First-principles data

MoN (Pnma, #62), migration of the chlorine interstitial, Cl substituting for N and displacing it when at rest, top saddle along the 3D diffusion path, Cl bonded to 4 Mo and 5 N, host Mo/N shifted off ideal lattice positions by r2SCAN => nearest Cl–Mo separation 2.20 Å, nearest Cl–N separation 2.28 Å, Cl offset from the closest perfect-lattice Mo position (a vacancy) 0.86 Å, Cl displacement from the center of the nearest N vacancy 1.5 Å, jump length λ of the chlorine atom 1.01 Å